{"formula": "Ag2Mg6Pt", "sg": "P-3m1", "case": "(10-10) slab, 12.2 Å slab", "xc": "MS-PBEl", "work function [eV]": 3.68}
{"formula": "MoNb2W", "sg": "P4/mmm", "case": "neutral tungsten on the molybdenum site (WMo), 32-atom simulation cell", "xc": "r²SCAN+SOC", "average DOS within approximately ±0.4 eV of the Fermi level [states/eV per atom]": 0.653}
{"formula": "N6WZr3", "sg": "Cmc21", "case": "neutral interstitial tungsten (W_i), 40-atom simulation cell", "xc": "hybrid DFT (HSE06)", "calculated largest energy gap near the Fermi level [eV]": 0.523, "calculated gap between the highest occupied and lowest unoccupied levels [eV]": 0.118}
{"formula": "AsNiZn", "sg": "P4/nmm", "xc": "OFR2", "remark": "doubtful: it includes the strain energy of another functional's geometry", "E_form [eV/atom]": -0.24}
{"formula": "AgNiS2", "sg": "P63/mmc", "case": "(11-20) surface, 5.0 Å film", "xc": "DFT (r2SCAN)", "work function [eV]": 5.28}
{"formula": "In3TiZr4", "sg": "I4/mmm", "case": "(100) slab, 4.3 Å slab", "xc": "DFT (LDA)", "average DOS within approximately ±0.2 eV of the Fermi level [states/eV per atom]": 1.347}
{"formula": "In2Mg3Ni2", "sg": "R-3m", "xc": "BEEF-vdW", "calculated band gap [eV]": 0.00}
{"formula": "Mo2NbW", "sg": "Fm-3m", "case": "neutral niobium vacancy (VNb), 32-atom simulation cell", "xc": "DFT (PBEsol)", "average DOS within approximately ±0.4 eV of the Fermi level [states/eV per atom]": 0.654}